Computed values

UAgCu₄ (F-43m) | GGA-PBEsol (remark: not the ground state) | enthalpy of formation 0.1 eV per atom
Sb₅BP₆ (C2/m), at the lattice parameters of In₅BP₆ | AM05 | D(E) averaged from about 0.4 eV below to about 0.4 eV above EF 0.395 states/eV per atom
LiYbMn₂P₂ (P-3m1) | BEEF-vdW (remark: not the ground state; doubtful) | cell volume per atom 14 Å3/atom
Y2BiO2 (I4/mmm), +2.4% uniaxial strain along [100] | MACE-MPA-0 (machine-learned potential) | cell volume per atom 21 Å3/atom